Simulation summary

| Crystal | Case | Theory | Remark | Result |
|---|---|---|---|---|
| H2O/Si(100)-p(2×2), clean surface with buckled dimers | 0.85 intact molecules per nm² | HSE06-D3//r²SCAN+rVV10 | the same calculation in r2SCAN+rVV10 missed its lab check | adsorption energy E_ads (negative = exothermic) -0.89 eV |
| MeSH adsorbed on bare Ru(0001) | 0.99 intact molecules per nm² | vdW-DF2 | the same calculation in r2SCAN+rVV10 missed its lab check; at best metastable, as a reacted form is lower in r2SCAN+rVV10 | adsorption energy E_ads (negative = exothermic) -0.84 eV |
| chd adsorbed on Ir(111) precovered with 11.6 F per nm² | 1.03 nm² cell, chd: 1,3-cyclohexadiene | rev-vdW-DF2 | this method missed its lab check on clean surfaces | E_ads (negative if bound) -3.08 eV; adsorption energy penalty vs. the clean surface (positive = weaker binding) -0.55 eV |
| H2O2 adsorbed on bare α-quartz SiO2(0001), closed by siloxane bridges | coverage 0.70 per nm², intact | rev-vdW-DF2//r²SCAN+rVV10 | not checked against measurements | adsorption energy E_ads (negative = exothermic) -0.25 eV |
| InEt3 adsorbed on hydroxylated β-Ga2O3(010), with 5.8 terminal OH and 5.8 bridging OH per nm² | 0.73 intact molecules per nm² | RPBE-D3//r²SCAN+rVV10 | not checked against measurements | adsorption energy E_ads (negative = exothermic) -1.11 eV |
| TiCl4 adsorption on AlN(0001) with F coverage of three quarters relative to the top Al atoms | 1.00 intact molecules per nm² | r²SCAN+rVV10 | not checked against measurements; the slab has an unscreened polarization field; a bond of the surface opens | adsorption energy E_ads (negative = exothermic) -2.75 eV |
| H2O2 adsorbed on Si0.5Ge0.5(100)-(2×1), with one Cl on each dimer atom | coverage 0.82 per nm², intact | r²SCAN+rVV10 | not checked against measurements; one random arrangement of the alloy; at best metastable, as a reacted form is lower in r2SCAN+rVV10 | adsorption energy E_ads (negative = exothermic) -0.40 eV |
| ZrCl4 adsorbed on a free monolayer of WS2 | coverage 0.72 per nm², intact | ωB97M-V//r²SCAN+rVV10 | not checked against measurements | adsorption energy E_ads (negative = exothermic) -0.55 eV |
| 1,3-cyclohexadiene adsorbed on bare Cu(111) | 1.14 intact molecules per nm² | rev-vdW-DF2 | the same calculation in r2SCAN+rVV10 missed its lab check | adsorption energy E_ads (negative = exothermic) -0.69 eV |
| SiH2Cl2 adsorbed on TiN(111) with O occupying all sites of the next N layer | 1.08 intact molecules per nm² | vdW-DF2 | not checked against measurements; an idealized termination | adsorption energy E_ads (negative = exothermic) -0.35 eV |
| GaN(0001) with OH on three of every four top Ga atoms and H2O on the fourth, with adsorbed SiCl4 | 0.95 intact molecules per nm² | r²SCAN+rVV10 | not checked against measurements; partly dissociated, with a bond stretched by over 18%; the slab has an unscreened polarization field; the surface is metastable, as it has a lower form; at best metastable, as a reacted form is lower in r2SCAN+rVV10; a bond of the surface opens | adsorption energy E_ads (negative = exothermic) -0.76 eV |
| CH4/θ-TaN(0001), bare Ta termination | 1.12 intact molecules per nm² | r²SCAN+rVV10 | this method missed its lab check; the surface is metastable, as it has a lower form | adsorption energy E_ads (negative = exothermic) -0.13 eV |
| adsorbed TiCl4 on rutile GeO2(110) after fluorination to 5.6 terminal plus 5.6 bridging F per nm² | 0.93 intact molecules per nm² | RPBE-D3//r²SCAN+rVV10 | not checked against measurements; depends on the slab's thickness | adsorption energy E_ads (negative = exothermic) -0.33 eV |
| acetic acid adsorbed on Ge(100)-(2×1), with one Cl on each dimer atom | coverage 0.78 per nm², intact | HSE06-D3//r²SCAN+rVV10 | not checked against measurements | adsorption energy E_ads (negative = exothermic) -0.45 eV |
| CH4 adsorbed on 4H-SiC(0001), with one H on each top Si atom | coverage 1.02 per nm², intact | ωB97M-V//r²SCAN+rVV10 | not checked against measurements | adsorption energy E_ads (negative = exothermic) -0.11 eV |
| benzaldehyde adsorbed on amorphous Si2N2O with 1.7 NH2, 3.4 OH and 3.4 NH per nm² | coverage 0.85 per nm², intact | HSE06-D3//r²SCAN+rVV10 | not checked against measurements; one small patch, and a learned potential made the glass; the surface is metastable, as it has a lower form | adsorption energy E_ads (negative = exothermic) -0.95 eV |
| cyclo[CH(SiCl3)CHCHCHCH]* on Ni-terminated δ-Ni2Si(100) (b < a < c setting) | - | r²SCAN+rVV10//rev-vdW-DF2 | the same calculation in rev-vdW-DF2 missed its lab check | E_ads (negative if bound) -2.46 eV; E_form using HCl, SiH4, CH4 and H2 gases as references 1.62 eV |
| TiCl4 adsorbate on the clean (110) face of rutile-structured TiO2 | 0.87 intact molecules per nm² | RPA@PBEsol//r²SCAN+rVV10 | not checked against measurements; depends on the slab's thickness; at best metastable, as a reacted form is lower in r2SCAN+rVV10 | adsorption energy E_ads (negative = exothermic) -0.64 eV |
| H2 adsorbed on Mo(321) precovered with 7.2 C per nm² | 1.11 nm² cell | optB88-vdW//rev-vdW-DF2 | the same calculation in rev-vdW-DF2 missed its lab check on clean surfaces; the surface itself rearranges | E_ads (negative if bound) -0.45 eV |
| H2O adsorbed on fluorinated wurtzite ZnO(0001), with 5.6 bridging F per nm² | coverage 0.92 per nm², intact | RPBE-D3//r²SCAN+rVV10 | not checked against measurements; the slab has an unscreened polarization field; a bond of the surface opens | adsorption energy E_ads (negative = exothermic) -0.95 eV |
| O2 adspecies on the Si termination of Mo3Si(110) | - | r²SCAN+rVV10//rev-vdW-DF2 | the same calculation in rev-vdW-DF2 missed its lab check | E_ads (negative if bound) -2.35 eV; formation energy referenced to gas-phase H2O and H2 2.62 eV |
| N2 adsorbed on the clean Cu2O(111) surface | 0.81 intact molecules per nm² | ωB97M-V//r²SCAN+rVV10 | distant slab atoms move, so it may depend on the cell's size; the surface is metastable, as it has a lower form | adsorption energy E_ads (negative = exothermic) -0.59 eV |
| (benzene)(1,3-cyclohexadiene)ruthenium adsorbed on amorphous Si3N4 with 4.3 NH2 and 4.3 NH per nm² | 0.86 intact molecules per nm² | ωB97M-V//r²SCAN+rVV10 | not checked against measurements; one small patch, and a learned potential made the glass; the surface is metastable, as it has a lower form | adsorption energy E_ads (negative = exothermic) -1.05 eV |
| adsorbed H2Se on hydroxylated alpha-Al2O3(0001), 15.3 bridging OH/nm² | 0.73 intact molecules per nm² | r²SCAN+rVV10 | not checked against measurements | adsorption energy E_ads (negative = exothermic) -0.44 eV |